{"formula": "2H-MoSe2", "sg": "P63/mmc", "case": "Cl on Se's site", "xc": "r2SCAN+rVV10", "remark": "the spin is unsure", "unpaired electrons (charge +1)": 0.0, "unpaired electrons (charge 0)": 1, "unpaired electrons (charge -1)": 2, "local moment on the Cl atom (charge 0, in its PAW sphere) [μB]": 0.04, "local moment on the Cl atom (charge -1, in its PAW sphere) [μB]": 0.06}
{"formula": "m-hafnium oxide", "case": "Cr atom occupying a Hf lattice site (CrHf)", "xc": "r²SCAN", "unpaired electrons (charge +2)": 0.0, "unpaired electrons (charge +1)": 1, "unpaired electrons (charge 0)": 2, "unpaired electrons (charge -1)": 3, "unpaired electrons (charge -2)": 4, "local moment on the Cr atom (charge +1, in its PAW sphere) [μB]": 1.15}
{"formula": "cubic scandium oxide", "case": "W atom occupying a Sc lattice site (WSc), at the 8a Wyckoff position with 6 O nearest neighbours, average distance 2.12 Å", "xc": "r²SCAN", "remark": "the spin is unsure", "unpaired electrons (charge +3)": 0.0, "unpaired electrons (charge +2)": 1, "unpaired electrons (charge +1)": 2, "unpaired electrons (charge 0)": 3, "unpaired electrons (charge -1)": 2, "local moment on the W atom (charge +2, in its PAW sphere) [μB]": 0.81}
{"formula": "fluorite calcium fluoride", "case": "Ga atom occupying a Ca lattice site (GaCa)", "xc": "r²SCAN", "unpaired electrons (charge +1)": 0.0, "unpaired electrons (charge -1)": 0.0, "unpaired electrons (charge -3)": 0.0, "unpaired electrons (charge -4)": 1}
{"formula": "bixbyite indium oxide", "case": "Ag atom occupying an In lattice site (AgIn), 24d Wyckoff site with 6 oxygen neighbors, average site–O distance 2.19 Å", "xc": "r²SCAN", "remark": "the spin is unsure", "unpaired electrons (charge +2)": 0.0, "unpaired electrons (charge +1)": 1, "unpaired electrons (charge 0)": 0.0, "unpaired electrons (charge -1)": 1, "local moment on the Ag atom (charge +1, in its PAW sphere) [μB]": 0.24, "local moment on the Ag atom (charge -1, in its PAW sphere) [μB]": 0.46}
{"formula": "ferroelectric lithium tantalate", "case": "F in an interstitial position (F_i)", "xc": "r²SCAN", "remark": "the spin is unsure; a lower state may be missing; the guest may have taken a host atom's site", "unpaired electrons (charge +3)": 0.0, "unpaired electrons (charge +2)": 1, "unpaired electrons (charge +1)": 0.0, "local moment on the F atom (charge +2, in its PAW sphere) [μB]": 0.00}
{"formula": "ZnInGaO4", "sg": "R3m", "case": "Ti on Zn's site", "xc": "r²SCAN", "remark": "the spin is unsure", "unpaired electrons (charge +2)": 0.0, "unpaired electrons (charge +1)": 1}
{"formula": "In3AlAs4", "sg": "P-43m", "case": "Na on In's site, an ordered alloy", "xc": "r2SCAN+rVV10", "remark": "the spin is unsure", "unpaired electrons (charge 0)": 2, "unpaired electrons (charge -1)": 1, "unpaired electrons (charge -2)": 0.0, "local moment on the Na atom (charge 0, in its PAW sphere) [μB]": 0.02}
{"formula": "2H-molybdenum ditelluride", "sg": "#194", "case": "Mg in an interstitial position (Mg_i)", "xc": "r2SCAN+rVV10", "remark": "a lower state may be missing", "unpaired electrons (charge +2)": 0.0, "unpaired electrons (charge +1)": 1, "unpaired electrons (charge 0)": 0.0, "local moment on the Mg atom (charge +1, in its PAW sphere) [μB]": 0.04}
{"formula": "2H-tungsten disulfide", "sg": "#194", "case": "N atom occupying a S lattice site (NS)", "xc": "r2SCAN+rVV10", "unpaired electrons (charge 0)": 1, "unpaired electrons (charge -1)": 0.0, "local moment on the N atom (charge 0, in its PAW sphere) [μB]": 0.14}
{"formula": "t-tellurium", "case": "N in an interstitial position (N_i)", "xc": "r2SCAN+rVV10", "remark": "the spin is unsure; a lower state may be missing", "unpaired electrons (charge +1)": 0.0, "unpaired electrons (charge 0)": 1, "unpaired electrons (charge -1)": 0.0, "local moment on the N atom (charge 0, in its PAW sphere) [μB]": 0.30}
{"formula": "2H-tungsten diselenide", "sg": "#194", "case": "Sb atom occupying a W lattice site (SbW)", "xc": "r2SCAN+rVV10", "unpaired electrons (charge 0)": 1, "unpaired electrons (charge -1)": 0.0, "unpaired electrons (charge -2)": 1, "local moment on the Sb atom (charge 0, in its PAW sphere) [μB]": 0.01, "local moment on the Sb atom (charge -2, in its PAW sphere) [μB]": 0.07}